Calculations on a slab model of the (100) surface of CaMgBi intermetallic (about 9 Å thick (on the ordered crystal's own axes), with Ba for the outermost Ca) with PBEsol yield a mean nearest-neighbour distance of 3.146 Å, a geometric thickness (center to center of the outermost atoms) of 7.542 Å and a distance from a substituted site to the nearest host atom in the film of 3.384 Å.

Calculations on the (010) surface of SrNi2ZnF8 (space group Cmmm) (10.5 Å film) with HSE06 yield a mean nearest-neighbour distance of 2.029 Å, a geometric slab thickness excluding atomic radii of 9.481 Å and a shortest interatomic distance of 1.940 Å.

Calculations on the (110) surface of Zr₄AuAg intermetallic (space group P4/mmm, tetragonal) (6.9 Å film) with r2SCAN yield a mean nearest-neighbour distance of 2.916 Å, a geometric slab thickness excluding atomic radii of 4.636 Å and a shortest interatomic distance of 2.897 Å.

Calculations on the (101̄0) surface of Ba₂SrS₃ (barium strontium sulfide) (space group P3̄m1, trigonal) (7.6 Å film) with HSE06 yield a mean nearest-neighbour distance of 2.942 Å, a geometric slab thickness excluding atomic radii of 6.173 Å and a shortest interatomic distance of 2.796 Å.

Calculations on the (001) surface of ScLiSi₂O₆ pyroxene (space group C2/c, monoclinic) (7.5 Å film) with HSE06 yield a mean nearest-neighbour distance of 1.670 Å, a geometric slab thickness excluding atomic radii of 7.415 Å and a shortest interatomic distance of 1.550 Å.

With r2SCAN, we obtain for the (10-11) surface of Pt7Ag6 (space group R-3m) (4.5 Å film) a mean nearest-neighbour distance of 2.689 Å, a geometric slab thickness excluding atomic radii of 3.630 Å and a shortest interatomic distance of 2.592 Å.

With PBEsol, we obtain for the (110) surface of MgAgCl3 (space group P21/m) (13.1 Å film) a mean nearest-neighbour distance of 2.433 Å, a geometric slab thickness excluding atomic radii of 12.52 Å and a shortest interatomic distance of 2.298 Å.

Calculations on the (110) surface of Y4NbN5 (space group I4) (10.6 Å film) with r2SCAN yield a mean nearest-neighbour distance of 2.224 Å, a geometric slab thickness excluding atomic radii of 9.359 Å and a shortest interatomic distance of 1.973 Å.